Computed values

* (110)-oriented Nb4Pt3Rh surface in P4/mmm, 9.9 Å film: DFT (r2SCAN) E_surf 2.6 J m⁻²
* (001)-oriented GeV surface in P213, 7.2 Å film: DFT-PBEsol E_surf 1.8 J m⁻²
* (001)-oriented CoNi5 surface in P2/m, 18.0 Å film: DFT (r2SCAN) (remark: doubtful: it includes the strain energy of another functional's geometry) E_surf 2.0 J m⁻²
* (11-20)-oriented CuLa2Si surface in R3m, 4.2 Å film: DFT (r2SCAN) E_surf 1.0 J m⁻²
* (110)-oriented Cs2F6RuTl surface in Fm-3m, 6.5 Å film: DFT (r2SCAN) E_surf 0.1 J m⁻²
* RbAuTe in P63/mmc, (11-20) surface, 9.4 Å film: DFT (r2SCAN) E_surf 0.2 J m⁻²
* (100)-oriented LaPdRuSi2 surface in I-4m2, 12.3 Å film: PET-MAD-S 1.6 (machine-learned potential) E_surf 1.6 J m⁻²
* (110)-oriented O8Ru3Sr2 surface in C2/m, 10.8 Å film: MACE-MPA-0 (machine-learned potential) E_surf 0.8 J m⁻²